Y3In intermetallic (space group #123) / DFT (PBEsol) / density of states N(E) averaged over approximately E_F ± 0.2 eV 1.186 states/eV per atom / mean Fermi speed 2.297 10⁵ m/s / G_Hill 25.81 GPa / E_VRH 65.77 GPa / c11 73.43 GPa / c12 28.17 GPa
SrAuZn3 intermetallic (space group #107) / vdW-DF2 / density of states N(E) averaged over approximately E_F ± 0.2 eV 0.545 states/eV per atom
Ni2Sn (space group P4/nmm) / DFT (r2SCAN) / density of states N(E) averaged over approximately E_F ± 0.2 eV 0.525 states/eV per atom
Ti5Te (space group Cmmm), at 12 GPa / DFT (LDA) / density of states N(E) averaged over approximately E_F ± 0.2 eV 1.344 states/eV per atom
NaBaAgVSe4 (space group #82) / TM / density of states N(E) averaged over approximately E_F ± 0.2 eV 0.453 states/eV per atom / spin polarisation near the Fermi level 99.64 % / largest atomic spin magnetic moment 1.133 Bohr magnetons
Ta2WRu intermetallic (space group #216) / DFT (LDA) / density of states N(E) averaged over approximately E_F ± 0.2 eV 0.634 states/eV per atom / mean Fermi speed 3.641 10⁵ m/s
CoNiCuAl3 intermetallic (space group #156), biaxially strained by -1.6% in the (11-20) plane / DFT (r2SCAN) / density of states N(E) averaged over approximately E_F ± 0.2 eV 0.394 states/eV per atom / orientationally averaged unscreened plasma frequency 5.025 eV / direction-averaged resistivity scaling figure of merit (ρ_0λ) 12.02 10⁻¹⁶ Ω m² / strain energy per atom 7.020 meV atom⁻¹ / mean biaxial stress (tension positive) -6.040 GPa
HfScZn2 (space group Fm-3m) / DFT (PBEsol) / density of states N(E) averaged over approximately E_F ± 0.2 eV 0.910 states/eV per atom / mean Fermi speed 2.513 10⁵ m/s / G_Hill 49.00 GPa / E_VRH 127.0 GPa / c11 134.1 GPa / c12 88.59 GPa
Hf3SiC (space group Pm-3m) / DFT (LDA) / density of states N(E) averaged over approximately E_F ± 0.2 eV 0.671 states/eV per atom
ordered ScSe0.5S0.5 (space group #194) / DFT (PBEsol) / density of states N(E) averaged over approximately E_F ± 0.2 eV 0.353 states/eV per atom / G_Hill 60.33 GPa / E_VRH 151.1 GPa / energy per atom referenced to the R3m structure -33.22 meV atom⁻¹ / Poisson's ratio (Hill) 0.253 / polycrystalline longitudinal sound velocity 6.314 km/s
manganese osmium silicide (Mn2OsSi) (space group #216) / HISS (remark: not the ground state) / density of states N(E) averaged over approximately E_F ± 0.2 eV 0.149 states/eV per atom / spin polarisation near the Fermi level 93.24 % / G_Hill 71.01 GPa / E_VRH 189.4 GPa / c11 231.7 GPa / c12 168.8 GPa
ordered Ba0.5Sr0.5PdGa (space group #164) / SCAN+rVV10 / density of states N(E) averaged over approximately E_F ± 0.2 eV 0.610 states/eV per atom